{"formula": "InSb₂Se", "sg": "Cm", "xc": "r2SCAN+rVV10", "single-crystal elastic constant C46 [GPa]": -1.2}